Simulation summary

Compound	Space group	System	Theory	Remark	Result
wurtzite Al0.75Sc0.25N with Zn on 12.5% of the cation sites and compensating vacancies on 4.17% of the N sites	-	stress-free, one quasi-random Al30Sc12Zn6N46 cell, single domain	hybrid DFT (HSE06)	not checked against measurements	e33 2.28 C/m2; e31 -0.55 C/m2; e15 -0.23 C/m2; thin-film piezoelectric stress constant e31,f (clamped) -1.81 C/m2
an isolated pair of neutral Ga and Mo atoms	-	lowest electronic state found, relative to the separate atoms	scalar-relativistic r2SCAN	not checked against measurements	potential energy of interaction with the atoms 0.3 Å apart 8275.9 eV; potential energy of interaction with the atoms 0.35 Å apart 5574.0 eV; potential energy of interaction with the atoms 0.4 Å apart 3855.5 eV; potential energy of interaction with the atoms 0.45 Å apart 2760.1 eV; potential energy of interaction with the atoms 0.5 Å apart 2037.4 eV; potential energy of interaction with the atoms 0.6 Å apart 1081.0 eV
2-atom Co cluster on CH<sub>3</sub>-covered Si(111) with full coverage of one CH<sub>3</sub> on each top-layer Si atom	-	no reaction with the surface	r2SCAN+rVV10	this method missed its lab check; may include a change of the surface itself; an atom lies within the surface; a much lower form may have been missed; the flat form isn't level	energy of the heaped or upright form less the flat-lying form 4.16 eV
S in place of one Pd atom 4.5 Å below the Pd(111) surface	-	-	r2SCAN+rVV10 on rescaled rev-vdW-DF2 geometries	the same calculation in rev-vdW-DF2 missed its lab check on pure metals	S-for-Pd substitutional energy with μ(S) = E(H<sub>2</sub>S, gas) − E(H<sub>2</sub>, gas) and μ(Pd) = E(solid Pd) per atom -0.01 eV
amorphous indium gallium zinc oxide with an atomic ratio of In:Ga:Zn = 3:2:1	-	O atom (of a hydroxyl; neighbours Ga at 2.02 Å (which has 5 O), Zn at 2.19 Å (5 O), In at 2.34 Å (4 O); H at 0.973 Å; 0.97 Å from the defect) at interstitial H (charge -1; as a hydroxyl; nearest metals Zn at 2.6 Å, Ga at 2.6 Å, In at 2.8 Å, Ga at 2.9 Å and Zn at 3.3 Å)	DFT (r2SCAN)	not checked against measurements; a learned potential made the glass; metals trap two of the electrons, and in HSE06 such forms are almost never as stable as charge +1; includes a lasting rearrangement of the glass; without the cell's charged background, about 0.2 eV higher per unit of positive charge; with the core hole its sign may differ	initial-state O 1s core-level binding energy shift relative to the O average in the defect-free film 0.41 eV; change in the atom's initial-state O 1s binding energy on introducing the defect 0.93 eV
Mo((CH3)3CN)(N(CH3)2)2 adsorbed on Mo(110) precovered with 9.1 O per nm²	-	1.75 nm² cell	rev-vdW-DF2	-	net adsorbate charge (Bader partitioning of the electron density) -0.31 e; ΔΦ (after minus before adsorption) -1.24 eV; largest harmonic frequency of the adsorbed species 3059 cm^-1
amorphous indium gallium zinc oxide with an atomic ratio of In:Ga:Zn = 2:1:1	-	O atom (bonded to 3 In and 1 Ga at 1.92 to 2.28 Å), pristine structure from quench run 2	LAK on r2SCAN geometries	such values missed their lab check; a learned potential made the glass	NQCC C_Q for ¹⁷O -1.57 MHz
GeSi3	P-4m2	Rh on Si's site, an ordered alloy, on the 1c site with 4 Si neighbours at a mean 2.36 Å	hybrid DFT (HSE06)	this method missed its lab check on levels	no-phonon line energy for electron trapping by the defect in charge state +1 0.49 eV